Computed values

Formula, Space group, System, Theory, Result
ferroelectric KDP (KDP), -, at 300 K, r²SCAN, lattice thermal conductivity in 100 nm grains 1.8 W/(m K); lattice thermal diffusivity 1.1 mm²/s; heat capacity weighted anharmonic linewidth percent of frequency 3.1
KNiGa2(PO4)3·2H2O, C2/c, at 300 K, r2SCAN+U, lattice thermal conductivity in 100 nm grains 1.2 W/(m K); lattice thermal diffusivity 0.61 mm²/s; heat capacity weighted anharmonic linewidth percent of frequency 3.3
A-site-ordered perovskite Fe4Cu3SmO12, -, at 300 K, r2SCAN+U, lattice thermal conductivity in 100 nm grains 4.4 W/(m K); isochoric heat capacity 3.15 MJ/(m³ K); heat capacity weighted anharmonic linewidth percent of frequency 1.8; cubic forces at classical thermal displacements percent of harmonic 14